First-principles data

We ran PBEsol on HfZr₂C₂N (#164) and found that its formation energy from the elements is -1.33 eV atom⁻¹.

We ran PET-OMAD-S (machine-learned potential) on Pt₂NaSe₃ (#166) and found that its formation energy from the elements is -0.55 eV atom⁻¹.

We ran DD-RSH-CAM on Ga₂S₂Te (#109) and found that its calculated electronic band gap is 3.51 eV.

We ran HSE06 on SbRh₃ (#221) (-1.2% biaxial strain in the (001) plane) and found that its lowest ω_opt(Γ) (< 0 if imaginary) is 123.2 cm⁻¹.

We ran EAM (force field) on L21 AlCu₂Ti (+1.6% biaxial strain in the (001) plane, other dimensions held) and found that its lowest ω_opt(Γ) (< 0 if imaginary) is 142.9 cm⁻¹.

We ran PBEsol on SnPb₃S₄ (#166) (+2.4% biaxial strain in the (0001) plane, other dimensions held) and found that its ΔE vs. the undeformed cell is 11.34 meV/atom and its mean in-plane stress (negative in compression) is 2.871 GPa.

When KMgAuSe2 (P2/c) is calculated with PBEsol, the electron effective mass is 0.33 m₀.

When AlNiPtTi (#216) is calculated with PBEsol, the formation energy from the elements is -0.81 eV atom⁻¹.

When Zn₂HgMgS₄ (#160) (+2.4% biaxial strain in the (0001) plane) is calculated with PET-MAD-S 1.6+D3(BJ) (machine-learned potential) (remark: without LO-TO splitting), the highest optical phonon frequency at Γ is 379 cm⁻¹.

We ran r²SCAN0 on Cd3Hg2Zn3S8 (P3m1) (-3% biaxial strain in the (0001) plane, other dimensions held) and found that its calculated electronic band gap is 2.57 eV.

When Al₂CuCo₃ (#99) is calculated with HSE06 (remark: doubtful: it relaxed to a cell whose proportions differ from the given one's by over 8%; without LO-TO splitting), the highest optical phonon frequency at Γ is 305 cm⁻¹.

We ran r2SCAN on Pb₂Fe (#140) and found that its total magnetic moment per atom is 0.94 Bohr magnetons per atom.

When NiPtW (#107) is calculated with MACE-MPA-0 (machine-learned potential), the cell volume per atom is 14.1 Å³/atom.

When AlGaAs₂ (#156) (+0.5% biaxial strain in the (0001) plane) is calculated with CHGNet 0.3.0 (machine-learned potential), the cell volume per atom is 23.8 Å³/atom.

When Al₆InSb₃As₄ (#12) is calculated with PET-MAD-S 1.6 (machine-learned potential), the formation energy from the elements is -0.12 eV atom⁻¹.

We ran HSE06 on Ba2AlTaO6 (Fm-3m) (+1% uniaxial strain along [001]) and found that its calculated smallest valence-to-conduction band gap at the same k-point is 4.733 eV.

We ran r2SCAN on Zn₂HgCd₃Se₆ (#8) and found that its directionally averaged hole effective mass (harmonic mean) is 0.216 m₀ and its ω_max(Γ) of the simulation cell is 211.6 cm⁻¹.

When HgAg₂GeTe₄ (#121) (+0.5% biaxial strain in the (100) plane) is calculated with r2SCAN, the c is 12.77 Å, the D_calc is 6.405 g/cm3, the average nearest-neighbor distance is 2.697 Å, the shortest Ag nearest-neighbour distance is 2.769 Å, the largest Ag–ligand distance in the first coordination shell is 2.770 Å and the strain component in the direction normal to (100) is -0.704 %.

We ran r2SCAN on Ca₂SrSSe₂ (#71) (-3.6% biaxial strain in the (001) plane) and found that its ΔE vs. the undeformed cell is 25.43 meV/atom and its mean in-plane stress (negative in compression) is -4.470 GPa.

When CrCu3As2 (P-4m2) is calculated with PET-OMat-S (machine-learned potential), the K_0 is 105 GPa.

We ran PET-OMAD-S (machine-learned potential) on hcp Ag (+1.5% shear strain between [11-20] and [0001]) (remark: without LO-TO splitting) and found that its highest optical phonon frequency at Γ is 171 cm⁻¹.

When Al₃InSbAs₃ (#156) (-3% biaxial strain in the (10-10) plane) is calculated with r2SCAN, the lowest ω_opt(Γ) (< 0 if imaginary) is 34.42 cm⁻¹.

When Ge3TaC (Pm-3m) is calculated with r2SCAN, the cell volume per atom is 15.2 Å³/atom.

When ScAl2N3 (P-6m2) (+1.5% uniaxial strain along [1-100]) is calculated with WC, the calculated smallest valence-to-conduction band gap at the same k-point is 2.560 eV.